At the r²SCAN+rVV10 shifted to the HSE06 gap level, trigonal Ca2 I2 Te1 (P-3m1, #164) shows a photon energy hν at the 1 per micron onset of direct absorption of 4.12 eV, a calculated absorption onset relative to the band gap of 0.78 eV, a photon energy hν at the 10 per micron onset of direct absorption of 4.20 eV, an α_dir(589 nm) of 0.00 per μm and a photovoltaic efficiency limit of a 0.5 μm film from direct optical transitions of 0.0 %. According to r²SCAN shifted to the HSE06 gap, BaTiSiO5 (C2/c) has a photon energy hν at the 1 per micron onset of direct absorption of 4.19 eV, a calculated absorption onset relative to the band gap of 0.06 eV, a photon energy hν at the 10 per micron onset of direct absorption of 4.43 eV, an α_dir(589 nm) of 0.00 per μm and a photovoltaic efficiency limit of a 0.5 μm film from direct optical transitions of 0.0 %. According to r²SCAN+rVV10 shifted to the HSE06 gap, monoclinic C6H8N2O4 (P21/c, #14) has a photon energy hν at the 1 per micron onset of direct absorption of 2.88 eV, a calculated absorption onset relative to the band gap of 0.05 eV, a photon energy hν at the 10 per micron onset of direct absorption of 2.88 eV, an α_dir(589 nm) of 0.00 per μm and a photovoltaic efficiency limit of a 0.5 μm film from direct optical transitions of 5.7 %. At the r²SCAN+rVV10 shifted to the HSE06 gap level, monoclinic C7H5ClO3 (P21/c, #14) shows a photon energy hν at the 1 per micron onset of direct absorption of 3.68 eV, a calculated absorption onset relative to the band gap of 0.06 eV, a photon energy hν at the 10 per micron onset of direct absorption of 3.71 eV, an α_dir(589 nm) of 0.00 per μm and a photovoltaic efficiency limit of a 0.5 μm film from direct optical transitions of 0.6 %. According to r²SCAN shifted to the HSE06 gap, rhombohedral Al7 S10 (R32, #155) has a photon energy hν at the 1 per micron onset of direct absorption of 3.85 eV, a calculated absorption onset relative to the band gap of 0.17 eV, a photon energy hν at the 10 per micron onset of direct absorption of 4.97 eV, an α_dir(589 nm) of 0.00 per μm and a photovoltaic efficiency limit of a 0.5 μm film from direct optical transitions of 0.2 %. According to r²SCAN shifted to the HSE06 gap, orthorhombic O5 Si1 Zn2 (Imm2, #44) has a photon energy hν at the 1 per micron onset of direct absorption of 4.64 eV, a calculated absorption onset relative to the band gap of 0.24 eV, a photon energy hν at the 10 per micron onset of direct absorption of 6.26 eV, an α_dir(589 nm) of 0.00 per μm and a photovoltaic efficiency limit of a 0.5 μm film from direct optical transitions of 0.0 %. According to r²SCAN+U shifted to the HSE06 gap, orthorhombic O7 Sr1 V3 (Pmmn, #59) has a photon energy hν at the 1 per micron onset of direct absorption of 3.87 eV, a calculated absorption onset relative to the band gap of 0.13 eV, a photon energy hν at the 10 per micron onset of direct absorption of 6.43 eV, an α_dir(589 nm) of 0.00 per μm and a photovoltaic efficiency limit of a 0.5 μm film from direct optical transitions of 0.1 %. According to r²SCAN shifted to the HSE06 gap, orthorhombic K5 La1 O4 (Immm, #71) has a photon energy hν at the 1 per micron onset of direct absorption of 3.17 eV, a calculated absorption onset relative to the band gap of 0.29 eV, a photon energy hν at the 10 per micron onset of direct absorption of 3.69 eV, an α_dir(589 nm) of 0.00 per μm and a photovoltaic efficiency limit of a 0.5 μm film from direct optical transitions of 2.8 %. At the r²SCAN+rVV10 shifted to the HSE06 gap level, triclinic C16H20CaO12P2 (P-1, #2) shows a photon energy hν at the 1 per micron onset of direct absorption of 4.28 eV, a calculated absorption onset relative to the band gap of 0.03 eV, a photon energy hν at the 10 per micron onset of direct absorption of 4.62 eV, an α_dir(589 nm) of 0.00 per μm and a photovoltaic efficiency limit of a 0.5 μm film from direct optical transitions of 0.0 %. According to r²SCAN+rVV10 shifted to the HSE06 gap, C6H8Cl2N4O8 (P21/c) has a photon energy hν at the 1 per micron onset of direct absorption of 5.53 eV, a calculated absorption onset relative to the band gap of 0.45 eV, a photon energy hν at the 10 per micron onset of direct absorption of 5.56 eV, an α_dir(589 nm) of 0.00 per μm and a photovoltaic efficiency limit of a 0.5 μm film from direct optical transitions of 0.0 %. According to r²SCAN+U shifted to the HSE06 gap, triclinic F12 Fe2 Pb3 (P-1, #2) has a photon energy hν at the 1 per micron onset of direct absorption of 4.48 eV, a calculated absorption onset relative to the band gap of 0.09 eV, a photon energy hν at the 10 per micron onset of direct absorption of 4.62 eV, an α_dir(589 nm) of 0.00 per μm and a photovoltaic efficiency limit of a 0.5 μm film from direct optical transitions of 0.0 %. According to r²SCAN shifted to the HSE06 gap, orthorhombic sodium trithiophosphate (Cmc21, #36) has a photon energy hν at the 1 per micron onset of direct absorption of 4.33 eV, a calculated absorption onset relative to the band gap of 0.25 eV, a photon energy hν at the 10 per micron onset of direct absorption of 4.74 eV, an α_dir(589 nm) of 0.00 per μm and a photovoltaic efficiency limit of a 0.5 μm film from direct optical transitions of 0.0 %. At the r²SCAN shifted to the HSE06 gap level, Sc3AlO6 (R-3) shows a photon energy hν at the 1 per micron onset of direct absorption of 6.42 eV, a calculated absorption onset relative to the band gap of 0.14 eV, a photon energy hν at the 10 per micron onset of direct absorption of 6.58 eV, an α_dir(589 nm) of 0.00 per μm and a photovoltaic efficiency limit of a 0.5 μm film from direct optical transitions of 0.0 %. According to r²SCAN shifted to the HSE06 gap with spin–orbit coupling, FrLiSnF6 (P312) has a photon energy hν at the 1 per micron onset of direct absorption of 7.24 eV, a calculated absorption onset relative to the band gap of 0.14 eV, a photon energy hν at the 10 per micron onset of direct absorption of 8.16 eV, an α_dir(589 nm) of 0.00 per μm and a photovoltaic efficiency limit of a 0.5 μm film from direct optical transitions of 0.0 %. At the r²SCAN+rVV10 shifted to the HSE06 gap level, trigonal Ag1 B2 Br8 Cs1 (P-3, #147) shows a photon energy hν at the 1 per micron onset of direct absorption of 5.07 eV, a calculated absorption onset relative to the band gap of 0.42 eV, a photon energy hν at the 10 per micron onset of direct absorption of 5.58 eV, an α_dir(589 nm) of 0.00 per μm and a photovoltaic efficiency limit of a 0.5 μm film from direct optical transitions of 0.0 %. According to r²SCAN+rVV10 shifted to the HSE06 gap, Rb3Mg2Br2Cl5 (I4/mmm) has a photon energy hν at the 1 per micron onset of direct absorption of 5.88 eV, a calculated absorption onset relative to the band gap of 0.16 eV, a photon energy hν at the 10 per micron onset of direct absorption of 6.77 eV, an α_dir(589 nm) of 0.00 per μm and a photovoltaic efficiency limit of a 0.5 μm film from direct optical transitions of 0.0 %. According to r²SCAN+U+rVV10 shifted to the HSE06 gap, monoclinic Br5 Ca1 Cs1 Mn1 (C2/c, #15) has a photon energy hν at the 1 per micron onset of direct absorption of 5.33 eV, a calculated absorption onset relative to the band gap of 0.03 eV, a photon energy hν at the 10 per micron onset of direct absorption of 5.80 eV, an α_dir(589 nm) of 0.00 per μm and a photovoltaic efficiency limit of a 0.5 μm film from direct optical transitions of 0.0 %. According to r²SCAN shifted to the HSE06 gap, monoclinic germanium dioxide (C2/c, #15) has a photon energy hν at the 1 per micron onset of direct absorption of 5.48 eV, a calculated absorption onset relative to the band gap of 0.29 eV, a photon energy hν at the 10 per micron onset of direct absorption of 6.02 eV, an α_dir(589 nm) of 0.00 per μm and a photovoltaic efficiency limit of a 0.5 μm film from direct optical transitions of 0.0 %. According to r²SCAN+rVV10 shifted to the HSE06 gap, C10H7N3S2 (P21/m) has a photon energy hν at the 1 per micron onset of direct absorption of 3.76 eV, a calculated absorption onset relative to the band gap of 0.48 eV, a photon energy hν at the 10 per micron onset of direct absorption of 4.42 eV, an α_dir(589 nm) of 0.00 per μm and a photovoltaic efficiency limit of a 0.5 μm film from direct optical transitions of 0.8 %. At the r²SCAN+U shifted to the HSE06 gap level, monoclinic Ac1 Ce1 K2 O4 (P2/m, #10) shows a photon energy hν at the 1 per micron onset of direct absorption of 3.11 eV, a calculated absorption onset relative to the band gap of 0.33 eV, a photon energy hν at the 10 per micron onset of direct absorption of 6.02 eV, an α_dir(589 nm) of 0.00 per μm and a photovoltaic efficiency limit of a 0.5 μm film from direct optical transitions of 3.6 %. At the r²SCAN+rVV10 shifted to the HSE06 gap level, trigonal Ca1 Cl6 In1 Np1 (P-31c, #163) shows a photon energy hν at the 1 per micron onset of direct absorption of 4.84 eV, a calculated absorption onset relative to the band gap of 1.01 eV, a photon energy hν at the 10 per micron onset of direct absorption of 4.97 eV, an α_dir(589 nm) of 0.00 per μm and a photovoltaic efficiency limit of a 0.5 μm film from direct optical transitions of 0.1 %. At the r²SCAN shifted to the HSE06 gap level, Li2TiF6 (P42/mnm) shows a photon energy hν at the 1 per micron onset of direct absorption of 6.96 eV, a calculated absorption onset relative to the band gap of 0.17 eV, a photon energy hν at the 10 per micron onset of direct absorption of 7.19 eV, an α_dir(589 nm) of 0.00 per μm and a photovoltaic efficiency limit of a 0.5 μm film from direct optical transitions of 0.0 %. At the r²SCAN shifted to the HSE06 gap level, orthorhombic At2 Hf1 O7 (Cmcm, #63) shows a photon energy hν at the 1 per micron onset of direct absorption of 4.24 eV, a calculated absorption onset relative to the band gap of 0.24 eV, a photon energy hν at the 10 per micron onset of direct absorption of 4.53 eV, an α_dir(589 nm) of 0.00 per μm and a photovoltaic efficiency limit of a 0.5 μm film from direct optical transitions of 0.0 %. At the r²SCAN+U+rVV10 shifted to the HSE06 gap level, trigonal Br6 Mn1 Sn1 Sr1 (P-31c, #163) shows a photon energy hν at the 1 per micron onset of direct absorption of 3.56 eV, a calculated absorption onset relative to the band gap of 0.05 eV, a photon energy hν at the 10 per micron onset of direct absorption of 3.82 eV, an α_dir(589 nm) of 0.00 per μm and a photovoltaic efficiency limit of a 0.5 μm film from direct optical transitions of 1.0 %.